First-principles data

Ir Σ5 (001) twist GB (fcc) with Th, most stable site, one solute atom per 0.74 nm² by DFT (r2SCAN) => solute-to-nearest-Ir distance for the Th solute 2.85 Å, Bader charge of solute Th 1.80 e, site volume of the Th solute from Voronoi tessellation 17.6 Å³
Th at the coincidence interface of Ir(111) with Ta-terminated WC-type TaN(0001), most stable site, one solute atom per 1.02 nm², matched at 16:13 surface cells, rotated by 13.9°, TaN strained by 2.7% and 2.7% by DFT (r2SCAN) (remark: an idealized interface, with no sites tried inside the TaN) => solute-to-nearest-Ir distance for the Th solute 2.80 Å, Bader charge of solute Th 1.70 e, Hirshfeld magnetic moment of the Th solute 0.00 μ_B, site volume of the Th solute from Voronoi tessellation 16.5 Å³
Th solute at the Ir(111)∥bcc-Ta(110) CSL interface, most stable site, one solute atom per 0.77 nm², matched at 6:5 surface cells, rotated by 19.5°, Ta strained by 0.8% and -1.3% by DFT (r2SCAN) (remark: an idealized interface, with no sites tried inside the Ta) => solute-to-nearest-Ir distance for the Th solute 2.76 Å, Bader charge of solute Th 1.71 e, site volume of the Th solute from Voronoi tessellation 16.3 Å³